Computed values

With a collision-limit estimate on r2SCAN-D4//PBE0-D3(BJ), we obtain for the gas-phase reaction As(OiPr)3 → As(OiPr)2 + OiPr (remark: not checked against measurements) a maximum possible log10 k∞ at 200 °C, k∞ in s⁻¹ of -14.1, a maximum possible log10 k∞ at 300 °C, k∞ in s⁻¹ of -8.1 and a maximum possible log10 k∞ at 400 °C, k∞ in s⁻¹ of -3.8.
Calculations on an O atom (bonded to 1 In and 2 Ga; 3.52 Å from the defect) at an O vacancy holding two H (charge 0; as two H on metals; the missing O was bonded to 2 Ga and 1 Zn; nearest metals Ga at 1.7 Å, Ga at 1.9 Å, Zn at 3.4 Å, In at 3.9 Å and Ga at 4.1 Å) in low-density a-InGaZnO4 (ρ = 5.24 g/cm³) with DFT-r2SCAN (remark: not checked against measurements; a learned potential made the glass; with the core hole its sign may differ) yield an O 1s binding energy shift without final-state effects, relative to the O average in the defect-free film of 0.31 eV and an initial-state chemical shift of the O 1s XPS binding energy from the same atom's defect-free value of 0.15 eV.
Calculations on the gas-phase reaction MoF6 + Si(NH2)(OSiH3)3 → Mo(NH2)F5 + SiF(OSiH3)3 (second reactant: a molecular model of an amino group on oxide; surface modeled: silicon oxynitride) with r2SCAN-D4//ωB97X-D3(BJ) (remark: not checked against measurements) yield a 298 K reaction enthalpy of -47.7 kJ/mol.
Calculations on an I atom (bonded to C, and to Hf of the surface) of intact adsorbed EtI on hydroxylated monoclinic HfO2(-111) surface (2.3 terminal OH/nm², 2.3 bridging OH/nm²) (coverage = 0.76/nm2) with HSE06 ΔSCF on r2SCAN+rVV10 geometries (remark: not checked against measurements) yield a core-level I 3d5/2 binding-energy shift (relative to I bonded to C in gaseous EtI) of -0.32 eV.
Calculations on the fluorine-vacancy pair (FO–VSi) in quartz (silica) [P3221] (charge state 0, total spin 1/2, approximate point group C1) with r2SCAN on HSE06 geometries yield a total fluorine spin population of 0.00 electrons, a total oxygen spin population of 1.01 electrons and a total silicon spin population of -0.01 electrons.
Calculations on the reaction O-H* + Mo(NtBu)2(NMe2)2 → O-Mo(NtBu)2(NMe2)* + HNMe2 (Mo(NtBu)2(NMe2)2 = bis(tert-butylimido)bis(dimethylamido)molybdenum) at a full inhibitor layer of bis(dimethylamino)dimethylsilane (bound by SiMe2(NMe2)2 + H* → SiC4H12N* + C2H7N; 1.8 per nm²) on a-Al2O3 with a surface OH coverage of 7.2 per nm² (in-plane cell area 1.11 nm², pressure of the gas 10 Pa) with transition-state theory on HSE06-D3(BJ)//r2SCAN+rVV10 (remark: not checked against measurements; an unconfirmed saddle; one patch of a glass that a learned potential made; the slab has a lower form; with estimated vibrations) yield a decadic logarithm of the reverse reaction rate constant, k in s⁻¹, at 250 °C of 9.9 and a log10 of the reactive uptake coefficient at 250 °C of -15.7.
Calculations on the silicon-hydrogen pair (Si(Hf)–H(i)) in ordered Hf0.5Zr0.5O2 [Pc] (polar orthorhombic phase, Hf and Zr in alternate (001) planes, charge -1, C1 symmetry, local vibrational mode: the highest of 6, mainly a stretch of Si-H) with PBEsol at r2SCAN's lattice yield a harmonic wavenumber of 2584 1/cm.
Calculations on a surface Zr atom (bonded to 6 O, and to N of the adsorbate; 1.1 Å below the adsorbate-free surface's top heavy atom) beside intact adsorbed aniline on bare monoclinic ZrO2(-111) (coverage 0.75 per nm²) with PBEsol ΔSCF on r2SCAN+rVV10 geometries (remark: its lab check passed, but had no case like this; its calibration, in a metal, may not carry over; less sure for a transition metal in a compound) yield a Zr 3d5/2 binding energy (referenced to the vacuum level of the adsorbate-free surface, calibrated to one measured line) of 186.50 eV.
Calculations on gaseous SiH (name: silylidyne radical) with PBE0-D3(BJ)//ωB97X-D3(BJ) yield an adiabatic ionization potential of 8.08 eV.
Calculations on CH2F2 adsorbed on the clean TiN(100) surface (intact molecule, surface coverage 0.86 nm^-2) with r2SCAN+rVV10 (remark: the program warned about an electronic state) yield a deformation energy of the substrate of 0.02 eV, an E_def(adsorbate) of 0.01 eV, an interaction energy between the deformed adsorbate and the deformed surface of -0.54 eV, an Ec^nl contribution to E_ads of -0.22 eV, an adsorption-induced change in zero-point energy of 0.03 eV and a highest harmonic wavenumber of the adsorbate of 3149 1/cm.
With rev-vdW-DF2, we obtain for free-standing 2H-WS2 monolayer with B at the S site (remark: such values missed their lab check) a charge-state transition level (+1/0) referenced to the VBM of -0.21 eV, a charge-state transition level (+1/0) under the CBM of 2.07 eV, a (+1/0) charge transition level relative to the vacuum level of -6.14 eV, a charge-state transition level (0/-1) referenced to the VBM of 0.68 eV, a charge-state transition level (0/-1) under the CBM of 1.18 eV and a (0/-1) charge transition level relative to the vacuum level of -5.25 eV.
With PBEsol on rescaled r2SCAN geometries, we obtain for a free-standing wire, 1.33 nm across and running along [111], of AlIr [Pm-3m] (54 atoms per unit cell, composition Al27Ir27) (remark: functionals differ widely on its moments; its moments gain little, and may vanish with more k-points) a max. site magnetic moment of 0.00 μB.
With ωB97M-V//ωB97X-D3(BJ), we obtain for the splitting of ReF(g) into atomic rhenium and atomic fluorine (remark: not checked against measurements; includes a large, rough spin-orbit shift; a ground state's spin is unsure) a bond cleavage energy at 0 K of 4.48 eV.
With transition-state theory on r2SCAN+rVV10, we obtain for a single Mo adatom on monolayer MoS2 under 1.5% of biaxial tension (remark: this method missed its lab check on barriers; the adatom is metastable, as it's lower once it enters or rearranges the surface; assumes that the spin changes freely along the path) a site-to-site jump frequency per path along the easiest direction at 25 °C of 5.4e+07 s⁻¹, a site-to-site jump frequency per path along the easiest direction at 100 °C of 6.7e+08 s⁻¹, a site-to-site jump frequency per path along the easiest direction at 250 °C of 1.2e+10 s⁻¹ and a site-to-site jump frequency per path along the easiest direction at 400 °C of 6e+10 s⁻¹.
With r2SCAN+rVV10, we obtain for Be-substituted wurtzite ZnO (25% cation-site substitution) ((0001) film, εxx = εyy = -3%, single SQS cell (Zn36Be12O48), single ferroelectric domain) a clamped-ion elastic modulus C33 of 393 GPa.
With DFT-PBEsol, we obtain for polar Pca2₁ Hf0.5Zr0.5O2 containing Zn on 3.12% of cation sites together with compensating O-site vacancies on 1.56% of O sites ((001) film, -2% biaxial strain, Zr16Hf15ZnO63 SQS cell, single domain, axis 1 = long axis, axis 3 ∥ P (fluorite reference)) (remark: not checked against measurements) a piezoelectric tensor element e33 of -0.73 C m⁻², a piezoelectric tensor element e31 of -0.78 C m⁻², a piezoelectric tensor element e32 of -1.77 C m⁻², a piezoelectric tensor element e15 of -0.04 C m⁻² and a piezoelectric tensor element e24 of 0.83 C m⁻².